Formula  Space group  System  Method  Remark  VBM depth below vacuum [eV]
(001)-oriented protactinium tetrachloride surface  I41/amd  11.2 Å film  r²SCAN  -  5.02
(010)-oriented CdK2SbH surface  P21/m  4.8 Å film  GGA-PBEsol  -  3.11
CaSr2I6  -  neutral I vacancy defect (next to 3 Sr) in a sheet, 45-atom cell  mBEEF  doubtful  4.23
Bi2Se2Te  R3m  2D sheet, 2 layers  r2SCAN+D3(BJ)  doubtful  5.10
Pt3Hf2S7Se3  -  2D sheet  GGA-PBEsol  doubtful  5.44
(110)-oriented iron tetraphosphide surface  C2221  8.9 Å film  r2SCAN+rVV10  -  5.54
(11-20)-oriented TlYSSe surface  P63mc  8.0 Å film  HSE  -  4.96
α-titanium trichloride  -  2D sheet, 2 layers  r2SCAN+rVV10  -  5.58
Cd3Zn2Se2Te3  R3m  (11-20) surface, 6.5 Å film  GGA-PBEsol  -  5.38
(11-20)-oriented ZrLa2CaO6 surface  R-3  8.9 Å film  HISS+SOC  -  6.66
Sb2SeTe2  -  2D sheet  HSE  -  5.48
ScTeI  Pmmn  sheet, 1 layer  mTASK  -  5.53
NaMg2AlS4  I-42m  (100) surface, 12.0 Å film  GGA-PBEsol  -  6.13
SnFr2I4  -  (100)-oriented film, about 9 Å thick (on the ordered crystal's own axes)  HISS  -  5.12
(10-10)-oriented K2CsAt3 surface  P-3m1  18.1 Å film  SCAN+rVV10  -  4.68
ZrW2O8  P-3m1  sheet, 2 layers  HSE12s+SOC  -  10.47
Cd2HgS3  Cmc21  (010) surface, 7.2 Å film  HSE  -  6.40
(0001)-oriented cadmium oxide surface  P63/m  5.6 Å film  GGA-PBEsol  -  5.72
AlGeTe3  -  2D sheet  GGA-PBEsol  -  5.24
(101)-oriented Cu2BeI4 surface  I-42m  5.3 Å film  r2SCAN+D4  -  5.44
V3PO7  R3m  (11-20) surface, 4.0 Å film  r²SCAN  -  4.13
TeSe2  -  S incorporated on the Se sublattice in a sheet, 1 in 24  HISS  -  6.22
ordered WSe0.5Te1.5  Pmc21  2D sheet, 1 layer  HSE12s  doubtful  4.91
(110)-oriented Ag2CaTeSe4 surface  Imma  11.3 Å film  HSE  -  5.03